* monoclinic HfO2 (P21/c), N on O's site next to interstitial Cu, charge +1, spin 1/2, on the O site with 3 Hf at a mean 2.08 Å, about C1 symmetry, nucleus: Hf with 6 O at 2.05 to 2.23 Å and 1 N at 2.14 Å, 2.9 Å from the atom with the most spin: DD-PBE0 on HSE06 geometries Voronoi spin population of the atom -0.004 electrons
* GaInO4Zn (P2/m), substitutional Li impurity at the Zn site neighboring a substitutional N impurity at the O site, cation-ordered structure, O site coordinated by 2 Ga + 2 Zn, average distance 2.03 Å, total magnetic moment 2 μB for q = +2 and 1 μB for q = +1, metastable configuration for q = +1: HSE06 (remark: one charge is never the lowest (negative U); such energies were too low in their lab check) vertical optical emission energy, conduction band to defect, charge +2 before capture 0.35 eV, E_opt (vertical), hole photoionization to the valence band from charge +2 2.67 eV